DFT results

trigonal Nb₂CN in P3̄m1 was studied in PET-MAD-S 1.6 (machine-learned potential), where its enthalpy of formation equals -1.00 eV/atom. Within DFT-LDA, a neutral vacancy on the Te sublattice (next to 2 Cd and 2 Hg) in tetragonal Cd₂HgTe₃ in I4̄m2 (30-atom host supercell) is found to have a calculated largest gap near E_F of 0.651 eV and a calculated energy gap between occupied and unoccupied states of 0.651 eV. Within GGA-PBEsol, a N atom occupying an O lattice site (site 2 of 3) in orthorhombic ordered Hf₀.₂₅Ti₀.₇₅O₂ in C222 (on 1 of 24 sublattice sites) (remark: doubtful) is found to have a cell spin magnetic moment of 1 μB. A neutral vacancy on the Ba sublattice in melilite-type Ba₂ZnGe₂O₇ (24-atom host supercell) was studied in r2SCAN meta-GGA, where its mean outward NN displacement Δr around the defect equals 0.216 Å and its displacement d_max of the most displaced host atom equals 0.419 Å. A Cl atom occupying a S lattice site (site 1 of 5) in trigonal Sn₃S₅Se in P3m1 (on 1 of 20 sublattice sites) was studied in PBE+D3(BJ), where its substitutional energy equals -0.26 eV. orthorhombic Ti₃MoN₂(100) surface in Imm2 (6.2 Å slab) was studied in DFT-LDA, where its surface formation energy equals 2.29 J/m2. Within optB88-vdW, monoclinic InGaAl₅PAs₆ in Cm (remark: doubtful) is found to have a m_h* (harmonic average over directions) of 0.212 mₑ. An In atom occupying a Pb lattice site in 4H-lead(II) iodide in P6₃mc (on 1 of 8 sublattice sites) was studied in PBE+D3(BJ), where its a equals 4.537 Å, its unit cell dimension c equals 14.00 Å, its mean dopant–neighbour distance over the 6 closest atoms equals 3.160 Å and its per-atom volume change ΔV/V_0 equals -0.896 %. The (10-10) surface of TaNbC2 in R-3m (4.5 Å film) was studied in GGA-PBEsol, where its calculated band-gap energy equals 0.00 eV. monoclinic ordered Hf₀.₅Ti₀.₅O₂(010) surface in P2₁/m (5.5 Å slab) was studied in LDA+U, where its ionization potential (IP) equals 7.55 eV. A Br atom occupying a Te lattice site (site 2 of 4) in trigonal TaW₃Se₄Te₄ in P3m1 (on 1 of 12 sublattice sites) was studied in r²SCAN+rVV10, where its a equals 3.451 Å, its unit cell dimension c equals 27.11 Å, its mean dopant–neighbour distance over the 3 closest atoms equals 2.621 Å and its per-atom volume change ΔV/V_0 equals -0.810 %. Within GGA-PBE, a neutral vacancy on the Ta sublattice in orthorhombic Ta₂O₅ (tantala) in Cmmm (28-atom host supercell) (remark: doubtful: the moment doesn't fit the electron count, so bands are partly filled on this k-mesh) is found to have a cell spin magnetic moment of 1.454 μB and a largest atomic spin magnetic moment of 0.839 μB. A neutral S vacancy in Pt3Bi2S2 in I213 (28-atom cell) was studied in GGA-PBE, where its mean outward NN displacement Δr around the defect equals -0.122 Å and its displacement d_max of the most displaced host atom equals 0.348 Å. A slab cut parallel to the (111) plane of Ru (ruthenium metal) (ca. 13 Å thick, outermost ruthenium exchanged for nickel) was studied in GGA-PBEsol, where its WF equals 4.70 eV. Within GGA-PBE, a slab cut parallel to the (001) plane of NiAl (nickel monoaluminide) (approximately 10 Å thick, indexed in the ordered unit cell, with Sn on the outermost Al sites) is found to have a near-Fermi-level density of states (DOS, window half-width ≈ 0.2 eV) of 0.544 states/eV per atom. Cs2SnGeBr6 in P4/mmm was studied in GGA-PBEsol, where its a equals 5.619 Å, its unit cell dimension c equals 11.27 Å, its density equals 4.372 g/cm^3, its mean nearest-neighbour distance equals 3.003 Å and its average distance from Br to its 2 nearest neighbors equals 2.812 Å.